Simulation summary

- Ca2Cl3O2 [C2/m, no. 12], uniaxially strained by -1% along [100]: MACE-MPA-0 (machine-learned potential) (remark: doubtful: it relaxed to a cell whose proportions differ from the given one's by over 8%) volume per atom 22 Å³/atom
- Ag2ZnSnS4 [I-4]: r²SCAN+SOC calculated band gap 0.9 eV
- B20 CoSi [P213, no. 198], uniaxially strained by -1.5% along [111]: DFT (PBEsol) volume per atom 10 Å³/atom
- GaAl5As5Sb [P3m1]: DFT (LDA) (remark: doubtful: the gap is so narrow that the bands may be inverted) m_e* 0.09 m₀
- tetragonal O3SrTi [I4/mcm, no. 140], under +3.6% shear between [110] and [001]: DFT (PBEsol) total energy per atom referenced to zero strain 4.755 meV per atom, shear stress component 3.795 GPa
- BeCs2P2Rb2 [R-3m, no. 166]: DFT (r2SCAN) one-third of the trace of the high-frequency dielectric tensor 4.291, directionally averaged long-wavelength refractive index 2.071
- LiNbO3-type ZnSnO3 [R3c], +3% uniaxial strain along [1-100]: rigid-ion Morse (force field) volume per atom 11 Å³/atom
- orthorhombic ZnSiN2 [Pna21], +0.5% biaxial strain in the (001) plane: HISS calculated band gap 5.7 eV
- YPdAs [P63mc]: MACE-MPA-0 (machine-learned potential) (remark: without LO-TO splitting) highest-frequency Γ mode without LO–TO splitting 200 1/cm
- InNi2Sn [Cmcm, no. 63]: rSCAN (remark: doubtful: it includes the strain energy of another functional's geometry) formation energy per atom -0.1 eV atom⁻¹
- ordered Ba0.5Ca0.5 [Fd-3m, no. 227], with the lattice vectors of BaSr: r²SCAN+SOC near-Fermi-level density of states (DOS, window half-width ≈ 0.2 eV) 1.336 states/eV per atom
- Au6Ca2LiMg3 [Cmmm, no. 65]: hybrid DFT (HSE06) calculated band gap 0.0 eV
- Au3InSc4 [R-3m, no. 166], under 4.5 GPa pressure: DFT (r2SCAN) volume per atom 19 Å³/atom
- Cl2HK [I4/mcm, no. 140]: DFT (PBEsol) C33 21.86 GPa, C44 6.55 GPa, Poisson's ratio (Hill) 0.269, longitudinal wave velocity of the polycrystalline aggregate 3.702 km s⁻¹, polycrystalline transverse sound velocity 2.081 km s⁻¹, Debye temperature from elastic constants 242.8 K
- rutile HfO2, (001) biaxial strain, ε = +1%: DFT (r2SCAN) total energy per atom referenced to zero strain 2.849 meV per atom, mean in-plane stress (negative in compression) 3.910 GPa
- ordered Hg0.25Mg0.75Se0.75Te0.25 [P3m1, no. 156]: M06-SX calculated minimum direct energy gap 1.410 eV